Q: What does r2SCAN on HSE06 geometries give for a vacancy of Ge next to a vacancy of Si in zinc-blende SiGe (F-43m) (an ordered alloy, charge -1, spin 1/2, about C1 symmetry, nucleus: Ge with 3 Si at 2.39 to 2.41 Å, with the most spin) (remark: the ground state is unsure; sensitive to the k-mesh; rough, as it's sensitive to the k-mesh; the isotropic part lacks core polarization)?
A: The a_iso(⁷³Ge) is -97.7 MHz and the b(⁷³Ge) (hyperfine tensor with A∥ = a + 2b) is -12.8 MHz.

Task: estimate the r2SCAN on HSE06 geometries result for a germanium interstitial in α-germanium (at the measured lattice, charge +1, spin 1/2, about Cs symmetry, nucleus: Ge with 4 Ge at 2.44 to 2.45 Å, 5.68 Å from the atom with the most spin, mean of 2 alike) (remark: this charge is never the stable one; the isotropic part lacks core polarization).
Answer: a_iso(⁷³Ge) -11.7 MHz and b(⁷³Ge) (hyperfine tensor with A∥ = a + 2b) -1.36 MHz

Q: What does PBEsol on HSE06 geometries give for nitrogen at the oxygen position in rutile germanium(IV) oxide (charge 0, spin 1/2, about C2v symmetry, nucleus: Ge with 6 O at 1.88 to 1.91 Å, 4.35 Å from the atom with the most spin) (remark: the isotropic part lacks core polarization)?
A: The a_iso(⁷³Ge) is 1.54 MHz and the b(⁷³Ge) (hyperfine tensor with A∥ = a + 2b) is 0.03 MHz.